Simulation summary

r²SCAN+rVV10 run on Tl3As2Br9 [Cm] finished: mean Bader basin volume (Tl) = 33.0 Å³, mean Bader basin volume (As) = 15.4 Å³, mean Bader basin volume (Br) = 33.9 Å³
r²SCAN run on monoclinic EuY3(PO4)4 [Cm] finished: mean Bader basin volume (Eu) = 14.0 Å³, mean Bader basin volume (Y) = 11.8 Å³, mean Bader basin volume (P) = 2.7 Å³, mean Bader basin volume (O) = 14.4 Å³
r²SCAN run on monoclinic NaBe2GaCl6 [C2/c] finished: mean Bader basin volume (Na) = 9.0 Å³, mean Bader basin volume (Be) = 1.9 Å³, mean Bader basin volume (Ga) = 24.2 Å³, mean Bader basin volume (Cl) = 31.6 Å³
r²SCAN run on orthorhombic Ca3Ag [Pnma] finished: mean Bader basin volume (Ca) = 23.7 Å³, mean Bader basin volume (Ag) = 66.5 Å³
r²SCAN+rVV10 run on Cs3NaTe2 [Ibam] finished: mean Bader basin volume (Cs) = 43.0 Å³, mean Bader basin volume (Na) = 11.2 Å³, mean Bader basin volume (Te) = 66.4 Å³
r²SCAN run on orthorhombic Hf3GeN [Cmcm] finished: mean Bader basin volume (Hf) = 15.1 Å³, mean Bader basin volume (Ge) = 23.2 Å³, mean Bader basin volume (N) = 12.1 Å³
r²SCAN run on orthorhombic ScZrSe2 [Imm2] finished: mean Bader basin volume (Sc) = 12.0 Å³, mean Bader basin volume (Zr) = 17.6 Å³, mean Bader basin volume (Se) = 25.9 Å³
r²SCAN+rVV10 run on C11H19NO5 [P21] finished: mean Bader basin volume (C) = 7.4 Å³, mean Bader basin volume (H) = 6.4 Å³, mean Bader basin volume (O) = 15.6 Å³, mean Bader basin volume (N) = 10.3 Å³
r²SCAN run on LaWON2 [P21/c] finished: mean Bader basin volume (La) = 17.8 Å³, mean Bader basin volume (W) = 9.9 Å³, mean Bader basin volume (O) = 11.5 Å³, mean Bader basin volume (N) = 12.2 Å³
r²SCAN+rVV10 run on monoclinic La6As3TeSe2 [C2/m] finished: mean Bader basin volume (La) = 23.5 Å³, mean Bader basin volume (As) = 35.1 Å³, mean Bader basin volume (Te) = 40.6 Å³, mean Bader basin volume (Se) = 34.9 Å³
r²SCAN run on monoclinic Ca2AlGeAs [P2_1/m] finished: mean Bader basin volume (Ca) = 15.1 Å³, mean Bader basin volume (Al) = 9.4 Å³, mean Bader basin volume (Ge) = 41.1 Å³, mean Bader basin volume (As) = 42.2 Å³
r²SCAN+U run on monoclinic Pb3Fe2(PO4)4 [P2_1/c] finished: mean Bader basin volume (Pb) = 23.6 Å³, mean Bader basin volume (Fe) = 7.6 Å³, mean Bader basin volume (P) = 2.8 Å³, mean Bader basin volume (O) = 14.9 Å³
r²SCAN run on La2Au3Al5 [Ibam] finished: mean Bader basin volume (La) = 22.6 Å³, mean Bader basin volume (Au) = 33.1 Å³, mean Bader basin volume (Al) = 12.6 Å³
r²SCAN run on Sc2MgH2 [I4/mmm] finished: mean Bader basin volume (Sc) = 13.9 Å³, mean Bader basin volume (Mg) = 27.3 Å³, mean Bader basin volume (H) = 9.0 Å³
r²SCAN run on trigonal Mg3Au2 [P-3m1] finished: mean Bader basin volume (Mg) = 6.9 Å³, mean Bader basin volume (Au) = 39.6 Å³
r²SCAN+rVV10 run on Cs3RbAu2As2 [Pm] finished: mean Bader basin volume (Cs) = 37.1 Å³, mean Bader basin volume (Rb) = 29.4 Å³, mean Bader basin volume (Au) = 32.0 Å³, mean Bader basin volume (As) = 36.2 Å³
r²SCAN run on tetragonal Ca8Mg [I4/mmm] finished: mean Bader basin volume (Ca) = 36.3 Å³, mean Bader basin volume (Mg) = 71.0 Å³
r²SCAN+U run on MnZr4(PO4)6 [R-3] finished: mean Bader basin volume (Mn) = 12.3 Å³, mean Bader basin volume (Zr) = 10.2 Å³, mean Bader basin volume (P) = 2.8 Å³, mean Bader basin volume (O) = 16.9 Å³
r²SCAN run on orthorhombic Sc3Pd [Immm] finished: mean Bader basin volume (Sc) = 16.9 Å³, mean Bader basin volume (Pd) = 33.7 Å³
r²SCAN+rVV10 run on Ba2SrSnN [P4/mmm] finished: mean Bader basin volume (Ba) = 28.9 Å³, mean Bader basin volume (Sr) = 21.8 Å³, mean Bader basin volume (Sn) = 58.6 Å³, mean Bader basin volume (N) = 19.7 Å³
r²SCAN run on orthorhombic ScHfNi2Al4 [Amm2] finished: mean Bader basin volume (Sc) = 11.3 Å³, mean Bader basin volume (Hf) = 15.6 Å³, mean Bader basin volume (Ni) = 25.6 Å³, mean Bader basin volume (Al) = 11.4 Å³
r²SCAN run on monoclinic YNb2Mn9 [C2/m] finished: mean Bader basin volume (Y) = 15.3 Å³, mean Bader basin volume (Nb) = 17.7 Å³, mean Bader basin volume (Mn) = 15.4 Å³
r²SCAN run on rhombohedral SrNiRhCu [R3m] finished: mean Bader basin volume (Sr) = 20.2 Å³, mean Bader basin volume (Ni) = 17.9 Å³, mean Bader basin volume (Rh) = 23.1 Å³, mean Bader basin volume (Cu) = 17.3 Å³
r²SCAN run on monoclinic Ca3Ir2C [C2/c] finished: mean Bader basin volume (Ca) = 14.7 Å³, mean Bader basin volume (Ir) = 34.5 Å³, mean Bader basin volume (C) = 14.9 Å³
r²SCAN run on monoclinic NiRuAs4 [P2/m] finished: mean Bader basin volume (Ni) = 11.4 Å³, mean Bader basin volume (Ru) = 15.8 Å³, mean Bader basin volume (As) = 18.2 Å³
r²SCAN run on tetragonal CaRhAuGa2 [P4/nmm] finished: mean Bader basin volume (Ca) = 14.1 Å³, mean Bader basin volume (Rh) = 24.4 Å³, mean Bader basin volume (Au) = 25.0 Å³, mean Bader basin volume (Ga) = 16.5 Å³
r²SCAN run on trigonal Sc3CuGa2 [P-3m1] finished: mean Bader basin volume (Sc) = 11.9 Å³, mean Bader basin volume (Cu) = 21.7 Å³, mean Bader basin volume (Ga) = 25.7 Å³
r²SCAN+rVV10 run on monoclinic NpSn2F8 [C2/m] finished: mean Bader basin volume (Np) = 15.4 Å³, mean Bader basin volume (Sn) = 18.8 Å³, mean Bader basin volume (F) = 12.9 Å³
r²SCAN run on orthorhombic Sc2ZrPd5 [Pbam] finished: mean Bader basin volume (Sc) = 10.5 Å³, mean Bader basin volume (Zr) = 13.1 Å³, mean Bader basin volume (Pd) = 20.6 Å³
r²SCAN run on monoclinic ordered Mg3In0.5Ga1.5 [P2_1/m] finished: mean Bader basin volume (Mg) = 8.4 Å³, mean Bader basin volume (In) = 43.6 Å³, mean Bader basin volume (Ga) = 35.6 Å³
r²SCAN run on YCoSi3 [I4mm] finished: mean Bader basin volume (Y) = 14.3 Å³, mean Bader basin volume (Co) = 15.3 Å³, mean Bader basin volume (Si) = 15.9 Å³
r²SCAN run on tetragonal CaIrPdSn2 [P4/nmm] finished: mean Bader basin volume (Ca) = 14.9 Å³, mean Bader basin volume (Ir) = 28.8 Å³, mean Bader basin volume (Pd) = 23.3 Å³, mean Bader basin volume (Sn) = 21.7 Å³